Calculated properties

Q: What does RPBE at r²SCAN's lattice give for a Cu dopant on a Zn site adjacent to Li at an interstitial site (Cu_Zn–Li_i) in wurtzite ZnO (P63mc) (Cs geometry, charge q = 0)?
A: The average Li–O bond length over 2 bonds to the defect Li is 1.843 angstrom.